{"formula": "SrO", "sg": "Fm-3m, #225", "xc": "r²SCAN", "Bader charge of Sr (on the site beside 6 O) [e]": 1.52, "Bader charge of O (on the site beside 6 Sr) [e]": -1.52}